Calculated properties

With HSE06, we obtain for near-interface H interstitial in the nitrided SiO2/4H-SiC(11-20) stack (0.2 Å into the 4H-SiC from interface 1, bonded to 1 N at charge +1, bonded to 1 Si at charge -1, Fermi level at the VBM of 4H-SiC, against H2 molecules) (remark: one site in one model; not checked against measurements) a ΔH_f (q = +1) of -1.45 eV, a ΔH_f (q = 0) of 2.61 eV and a ΔH_f (q = -1) of 3.81 eV.

Calculations on C_i point defect near the interface of a-Al2O3 on a-InGaZn4O7 (5.7 Å into the amorphous InGaZn4O7 from interface 2, bonded to 3 O at charge +4, bonded to 1 In + 2 O at charge +2, Fermi level at the VBM of amorphous InGaZn4O7, against graphite) with HSE06 (remark: one site in one model; not checked against measurements) yield a ΔH_f (q = +2) of -2.30 eV.

With RPBE//rev-vdW-DF2, we obtain for atomic H adsorbed on Ni-terminated δ-Ni2Si(100) (axes b < a < c) precovered with 15.3 Si per nm² (1.05 nm² surface supercell) (remark: the same calculation in rev-vdW-DF2 missed its lab check on clean surfaces) a formation energy referenced to gas-phase H2 of -0.31 eV and a ΔΔE_ads vs. clean surface (positive = weaker binding) of -0.13 eV.

Calculations on CCHCHCHCCHCHC on Pt(111) with rev-vdW-DF2 (remark: this method missed its lab check) yield a formation energy relative to CH4(g) and H2(g) of 8.39 eV.

Calculations on atomic Al on Al-precovered Rh(211) (5.6 Al/nm²) (1.07 nm² surface supercell) with rev-vdW-DF2 (remark: this method missed its lab check on clean surfaces) yield a formation energy relative to Al(s) of -1.38 eV and a ΔΔE_ads vs. clean surface (positive = weaker binding) of 0.76 eV.

With r2SCAN+rVV10//rev-vdW-DF2, we obtain for AlH(N(CH3)3) adsorbed on Al/Cu-terminated θ-CuAl2(101) (remark: the same calculation in rev-vdW-DF2 missed its lab check) a ΔE_f [Al(s), CH4(g), NH3(g), H2(g) reference] of 1.54 eV.

Calculations on adsorbed SiH3SiH2SiH2 on the Si-terminated tetragonal-phase MoSi2(112) slab with a preadsorbed (CH3)3CN coverage of 2.4 nm⁻² (1.65 nm² surface supercell) with r2SCAN+rVV10//rev-vdW-DF2 (remark: the same calculation in rev-vdW-DF2 missed its lab check on clean surfaces) yield a formation energy relative to SiH4(g) and H2(g) of -0.46 eV.

With optB88-vdW//rev-vdW-DF2, we obtain for C2H5* on I-precovered Mo(110), 5.3 I nm⁻² (1.12 nm² surface supercell) (remark: the same calculation in rev-vdW-DF2 missed its lab check on clean surfaces) a formation energy relative to CH4(g) and H2(g) of 1.31 eV and a ΔΔE_ads vs. clean surface (positive = weaker binding) of 0.82 eV.

Calculations on Rh(CH2CHCH2)(CO) adsorbed on Si-terminated MnP-type RhSi(011) (axes b < a < c) precovered with 6.3 Cl per nm² (1.58 nm² cell) with r2SCAN+rVV10//rev-vdW-DF2 (remark: the same calculation in rev-vdW-DF2 missed its lab check on clean surfaces) yield a ΔE_f [Rh(s), CH4(g), H2O(g), H2(g) reference] of 3.99 eV.

With r2SCAN+rVV10//rev-vdW-DF2, we obtain for Al(C2H5) on the Al-terminated (10-11) surface of Ni2Al3 (remark: the same calculation in rev-vdW-DF2 missed its lab check) a formation energy (reference species: Al(s), CH4(g), H2(g)) of 0.82 eV.

Calculations on a-In-Zn-O (In:Zn = 5:1) containing an O_i defect (at a site where it rests at charge 0 as a peroxide ion, with O bonded to Zn at 2.02 Å, Zn at 2.04 Å, In at 2.26 Å, and O bonded to In at 2.14 Å, In at 2.15 Å, Fermi level at the conduction band minimum, against ½O2) with r²SCAN (remark: a learned potential made the glass; not checked against measurements, and a related check on crystals missed; one site in one model; includes a lasting rearrangement of the glass) yield a charged-state formation energy (q = 0) of 0.93 eV.

With HSE06, we obtain for chlorine interstitial (Cl_i) in a-In-Ga-Zn-O with In:Ga:Zn = 3:2:1 (at a site where it is a chloride anion at net charge -1, Cl bound to In neighbors at 2.60 and 2.85 Å, electron chemical potential at the CBM, μ_Cl = ½μ(Cl2)) (remark: a learned potential made the glass; not checked against measurements; one site in one model; includes a lasting rearrangement of the glass) a charged-state formation energy (q = -1) of -0.44 eV.

Calculations on a SiH2Cl adsorbate on Si-terminated Mo3Si(110) bearing 5.9 I atoms nm⁻² (1.35 nm² surface supercell) with RPBE//rev-vdW-DF2 (remark: the same calculation in rev-vdW-DF2 missed its lab check on clean surfaces) yield a reaction energy to form it from the gases SiH4, HCl and H2 of 0.69 eV and a ΔΔE_ads vs. clean surface (positive = weaker binding) of 2.04 eV.

Calculations on gallium on the aluminum site near the interface of a-Al2O3 on a-InGa3Zn2O8 (1.8 Å into the amorphous Al2O3 from interface 1, at a site bonded to 4 O, Fermi level at the VBM of amorphous InGa3Zn2O8, against α-Ga and fcc Al) with HISS (remark: one site in one model; a hybrid's energy for a metal is a doubtful reference; not checked against measurements) yield a ΔH_f (q = 0) of 2.91 eV.

Calculations on interstitial H in the near-interface region of the Al2O3/As-terminated GaAs(001) system (3.5 Å into the amorphous Al2O3 from interface 2, the lower As-terminated (001) face of GaAs against Al2O3, bonded to 1 O at charge +1, bonded to 1 Al at charge -1, Fermi level at the VBM of GaAs, against H2 molecules) with HSE06 (remark: one site in one model; not checked against measurements) yield a ΔH_f (q = +1) of 0.75 eV and a ΔH_f (q = -1) of 0.30 eV.

Calculations on interstitial O near the interface of amorphous Al2O3 on bixbyite In2O3(001) (2.7 Å into the amorphous Al2O3 from interface 2, bonded to 1 Al + 1 In + 1 O at charge +2, bonded to 3 Al at charge -2, Fermi level at the VBM of bixbyite In2O3, against O2 molecules) with r²SCAN (remark: one site in one model; not converged with the cell's size; its depth differs with its charge; not checked against measurements) yield a ΔH_f (q = +2) of -0.33 eV.

With rev-vdW-DF2, we obtain for CH3CHC adsorbed on Al-terminated D023-ZrAl3(110) (remark: this method missed its lab check) a formation energy relative to CH4(g) and H2(g) of 2.79 eV.

Calculations on O interstitial close to the Si(001)/Si2N2O interface (4.4 Å deep into amorphous Si2N2O (interface 1), Q = 0 bonded to 2 Si, Q = -2 bonded to 3 Si, Fermi level at the Si valence band maximum, with respect to O2 molecules) with r²SCAN (remark: one site in one model; not converged with the cell's size; not checked against measurements) yield a ΔH_f (q = -2) of 0.50 eV.

With r²SCAN, we obtain for interstitial Na near the interface of amorphous HfO2 on amorphous In3GaZn2O8 (0.5 Å into the amorphous In3GaZn2O8 from interface 2, bonded to 5 O + 1 Zn at charge +1, Fermi level at the VBM of amorphous In3GaZn2O8, against bcc Na) (remark: one site in one model; includes a wider rearrangement of the stack; not checked against measurements) a ΔH_f (q = +1) of -2.51 eV.

Calculations on an Al vacancy close to the SiO2/Al0.25Ga0.75N interface for the two polar orientations of Al0.25Ga0.75N (5.8 Å into the Al0.25Ga0.75N from interface 1, the metal face, (0001), of Al0.25Ga0.75N against SiO2, at a site bonded to 4 N, Fermi level at the VBM of Al0.25Ga0.75N, against fcc Al) with HSE06 (remark: one site in one model; the defect moves or rebonds away from this site; not converged with the cell's size; a hybrid's energy for a metal is a doubtful reference; not checked against measurements) yield a ΔH_f (q = +2) of 7.35 eV.

Calculations on a single Ir adatom on Ir(211) with O preadsorbed at 3.7 × 10¹⁴ atoms/cm² (1.09 nm² surface supercell) with r2SCAN+rVV10//rev-vdW-DF2 (remark: the same calculation in rev-vdW-DF2 missed its lab check on clean surfaces) yield a formation energy relative to Ir(s) of 0.66 eV and a ΔΔE_ads vs. clean surface (positive = weaker binding) of 0.15 eV.

With HISS, we obtain for a Si vacancy near the interface of SiO2 on Si0.75Ge0.25(110) strained to Si (2.9 Å into the Si0.75Ge0.25 from interface 1, at a site bonded to 2 Ge + 2 Si, Fermi level at the VBM of Si0.75Ge0.25, against Si) (remark: one site in one model; the carrier is trapped on other atoms nearby; not checked against measurements) a ΔH_f (q = -1) of 4.24 eV.

With HSE06, we obtain for hydrogen interstitial (H_i) in a-In-Sn-Zn-O with In:Sn:Zn = 3:1:2 (average over sites, Fermi energy at the conduction band bottom, with respect to ½H2) (remark: a learned potential made the glass; not checked against measurements) a charged-state formation energy (q = +1) of -1.10 eV and an E_f (q = -1, hydride only at q = -1) of 1.35 eV.

With r2SCAN+rVV10//rev-vdW-DF2, we obtain for SiH3SiH2/C54-TiSi2(111) (Si termination, C6H6 precoverage 1.7 nm⁻²) (1.82 nm² surface supercell) (remark: the same calculation in rev-vdW-DF2 missed its lab check on clean surfaces) a formation energy relative to SiH4(g) and H2(g) of -0.59 eV.